compound, system, functional, remark, result
Mo(110) with 0.9 Cl/nm² on the terrace, "etch step *MoCl2 + *Cl → MoCl3(g) (the Mo is an adatom, and takes Cl from the terrace), 1.12 nm² surface cell", r2SCAN+rVV10, not checked against measurements; other bonds change too; the open-shell product is less sure, energy of reaction with the products at infinite separation 6.01 eV; reaction energy of the product desorption step 5.36 eV; desorption energy of the gas-phase product from its most stable adsorbed configuration found 5.28 eV
the reaction CHCHC* → CCHC* + H* on Al-terminated Al3Ti(110), -, RPBE//rev-vdW-DF2, not checked against measurements, ΔrE for separately adsorbed species 0.38 eV
"Al(CH3)F(a) → AlF(a) + CH3(a), NiAl(110), Al/Ni termination", -, r2SCAN+rVV10//rev-vdW-DF2, this method puts whole depositions too far uphill, ΔrE for separately adsorbed species 0.66 eV
elementary step CCHCH2CHCCH2CH2CO* + * → CCHCH2CHCCHCH2CO* + H* on Ir(111), -, r2SCAN+rVV10//rev-vdW-DF2, not checked against measurements, ΔrE for separately adsorbed species -0.16 eV